At the HSE06-D3(BJ)//r2SCAN+rVV10 with a ωB97M-V cluster correction level, the etch step (*O)(*Si)(*SiCl)SiCl + HCl(g) → (*O)(*SiCl)SiCl2 + *SiH (HCl breaking the Si-Si back bond; O inserted in one of its back bonds) on Cl/Si(100)-(2×1) with Cl-Si-Si-Cl dimers (periodic slab with a lateral area of 1.18 nm²) (remark: not checked against measurements) shows an adsorption energy before reaction (negative if bound) of -0.14 eV and a reaction energy (from the separated reactants to the product) of -0.65 eV.

According to r2SCAN+rVV10, the ligand transfer F* + SiCl2(CH3)2 → Cl* + SiFCl(CH3)2, which hands Cl to a top Si atom (originally bonded to 3 O and 1 F) on amorphous SiO₂ surface with an F coverage of 4.1 nm⁻² (lateral cell area of 1.45 nm²) (remark: not checked against measurements; one patch of a glass that a learned potential made) has an adsorption energy before reaction (negative if bound) of -0.55 eV, a reaction energy (from the separated reactants to the separated products) of 0.10 eV, a reaction energy (from the separated reactants to the adsorbed products, before desorption) of -0.18 eV and a desorption energy of the gaseous product of 0.28 eV.

According to rev-vdW-DF2//r2SCAN+rVV10, the reaction SiH4(g) → SiH3* + H* (dissociative adsorption) at the two atoms of one dimer (bare Ge and bare Ge) on clean Ge-terminated Si(001)-(2×1) (2.36 nm² slab cell) (remark: not checked against measurements) has an adsorption energy before reaction (negative if bound) of -0.30 eV and a reaction energy (from the separated reactants to the product) of -1.28 eV.